{"formula": "Zr4AuHgC2", "sg": "P-6m2", "xc": "PET-OMAD-S (machine-learned potential)", "lowest optical phonon at the zone centre (negative if imaginary) [cm⁻¹]": 46.07}
{"formula": "C6Cl2Sb2S4", "sg": "P21/c", "xc": "LDA", "remark": "doubtful: it includes the strain energy of another functional's geometry", "formation energy [eV/atom]": 0.18}
{"formula": "Pb2HfZrO6", "sg": "Fm-3m", "xc": "r²SCAN", "formation energy [eV/atom]": -2.69}
{"formula": "Ta4FeCu3", "sg": "P4/mmm", "xc": "r²SCAN", "formation energy [eV/atom]": 0.16}